- CaAl₂P₂ (R3̄m): PBEsol lowest zone-centre optic mode frequency (negative when imaginary) 119.7 1/cm
- TiSn3C4 (P3m1): PBEsol (remark: doubtful) average electron effective mass 0.71 m_0